First-principles data

NaCl-type TbAs(100) deposited on cubic SrTl(111) was studied in r²SCAN+rVV10, where its work of separation per unit area equals 1.12 J/m2, its minimum interfacial distance equals 2.80 Å and its work function difference (TbAs minus SrTl) equals 0.433 eV. cubic Ca(100) deposited on body-centered cubic Ta(110) was studied in r²SCAN+rVV10, where its work of separation per unit area equals 1.95 J/m2, its minimum interfacial distance equals 3.06 Å and its work function difference (Ca minus Ta) equals -2.12 eV. Within dielectric-dependent PBE0, amorphous In₀.₈Ta₀.₂O₁.₇ deposited on GaN (remark: a learned potential made the glass) is found to have a calculated gate dielectric bandgap of 3.55 eV. Within r²SCAN+rVV10, cubic YIr₂(100) deposited on orthorhombic Sb₂S₃(100) is found to have a minimum interfacial distance of 2.42 Å and a dipole-induced potential shift at the interface of -1.72 eV. ordered In₀.₇₅Al₀.₂₅N in Cm was studied in HSE06 with spin-orbit coupling where it matters, over all directions, where its conduction-band effective mass equals 0.15 mₑ. Within r²SCAN+rVV10, tetragonal WSi₂(110) deposited on tetragonal La₂O₂Te(103), fit 4 is found to have a minimum interfacial distance of 1.73 Å and a dipole-induced potential shift at the interface of 1.38 eV. AlGaN (Al content 18.75%)/AlGaN (Al content 6.25%), coherently strained to (0001)-oriented Al₀.₁₈₇₅Ga₀.₈₁₂₅N was studied in HSE06 + SOC, where its CBM of Al₀.₀₆₂₅Ga₀.₉₃₇₅N relative to Al₀.₁₈₇₅Ga₀.₈₁₂₅N equals -0.135 eV, its calculated bandgap of Al₀.₁₈₇₅Ga₀.₈₁₂₅N equals 3.60 eV and its calculated bandgap of Al₀.₀₆₂₅Ga₀.₉₃₇₅N equals 3.37 eV. Within r²SCAN+rVV10, face-centered cubic Pt(100) deposited on anti-ThCr2Si2-type Gd₂BiO₂(001), fit 2 is found to have a work of separation per unit area of 4.30 J/m2, a minimum interfacial distance of 3.09 Å and a work function difference (Pt minus Gd₂BiO₂) of 1.83 eV. Within r²SCAN+rVV10 with HSE06 band edges, R3m MoS2(0001) on Pm-3m K3OI(100) is found to have a VBM of MoS₂ relative to K₃OI of -0.377 eV and a CBM of MoS₂ relative to K₃OI of -1.32 eV. Within r²SCAN+rVV10 with HSE06 band edges, wurtzite-stannite Cu₂MgSiS₄(010) with a tetragonal Sn(110) overlayer (remark: this method failed a lab check: a barrier's change between two metals on one substrate) is found to have an electron barrier height of 1.74 eV and a hole barrier height of 1.37 eV. tetragonal Ti₄O₅(101) deposited on tetragonal Ba₄Sb₂O(101) was studied in r²SCAN+rVV10 (remark: this method failed a lab check: work of separation), where its work of separation per unit area equals 1.56 J/m2. Within r²SCAN+rVV10 with HSE06 band edges, Fm-3m Ag(110) on Ibam Ba2ZnAs2(010) (remark: this method failed a lab check: a barrier's change between two metals on one substrate) is found to have an electron barrier height of 0.426 eV and a hole barrier height of 0.690 eV. cubic BaZrO₃(100) deposited on rhombohedral perovskite CsGeI₃(11-20), fit 2 was studied in r²SCAN+rVV10, where its work of separation per unit area equals 0.223 J/m2, its minimum interfacial distance equals 3.14 Å and its dipole-induced potential shift at the interface equals 0.769 eV. Within r²SCAN+rVV10, Im-3m Li(100) on Pm-3m PrCd(100) is found to have a work of separation per unit area of 1.49 J/m2, a minimum interfacial distance of 2.62 Å and a work function difference (Li minus PrCd) of -0.860 eV. a wolframite-type InNbO₄(11-1)/orthorhombic CaBr₂(100) heterostructure was studied in r²SCAN+rVV10 with HSE06 band edges, where its VBM of InNbO₄ relative to CaBr₂ equals -1.20 eV and its CBM of InNbO₄ relative to CaBr₂ equals -2.21 eV. Within r²SCAN+rVV10 with HSE06 band edges, F-43m CdTe(110) on Fd-3m Si(110) is found to have a VBM of CdTe relative to Si of -0.662 eV and a CBM of CdTe relative to Si of -0.487 eV. As measured, the interface of Si with CdTe has a valence band offset of 0.75 eV (Si's edge is the higher, amorphous Si on cleaved CdTe, photoemission) and a conduction band offset of 0.42 eV (in size, amorphous Si on cleaved CdTe, photoemission). Within HSE06 with r²SCAN's spin-orbit shift, MoTe2 on MgAl2S4 is found to have a calculated bandgap of MgAl₂S₄ of 3.02 eV and a calculated bandgap of MoTe₂ of 1.37 eV. monolayer HfS2 on RuO2(110) was studied in r²SCAN+rVV10, where its energy per unit area to separate the interface into unrelaxed slabs equals 0.329 J/m2, its interfacial spacing equals 2.43 Å, its contact work function equals 5.50 eV and its E_vac(with sheet) − E_vac(without sheet) equals 0.0236 eV. Within r²SCAN+rVV10 with HSE06 band edges, an orthorhombic InS(100)/orthorhombic perovskite YScO₃(100) heterostructure is found to have a VBM of InS relative to YScO₃ of 1.07 eV and a CBM of InS relative to YScO₃ of -3.35 eV. Within r2SCAN, ZnAlAsS in R3m is found to have a formation energy from the elements of -0.80 eV/atom. the Cu(111)–SrO(001) interface was studied in r²SCAN+rVV10 (remark: this method failed a lab check: a work of adhesion's change between two substrates), where its interface separation energy equals 0.820 J/m2, its effective work of adhesion min(W_sep, 2γ_metal) equals 0.817 J/m2 and its contact angle θ equals 124 deg. cubic TiN(100) deposited on tetragonal FeGa₃(101), fit 2 was studied in r²SCAN+rVV10 (remark: this method failed a lab check: work of separation), where its work of separation per unit area equals 1.74 J/m2. Within r²SCAN+rVV10, the Ru(0001)–ZnO(10−10) interface is found to have an interfacial separation of 2.04 Å. a BiOCl/PtS₂ van der Waals heterostructure was studied in r²SCAN+rVV10 with HSE06 band edges (remark: this method failed a lab check: barrier for holes), where its VBM of PtS₂ relative to BiOCl equals 1.30 eV.